an O vacancy with added S near the interface of amorphous HfO2 on amorphous In2O3, 1.0 Å into the amorphous HfO2 from interface 1 / TASK (remark: one site in one model; a metastable level in HSE06; includes a wider rearrangement of the stack; its depth differs with its charge; the same calculation in HSE06 missed its lab check) / transition level above valence band of amorphous In2O3 (+6/+4): 0.84 eV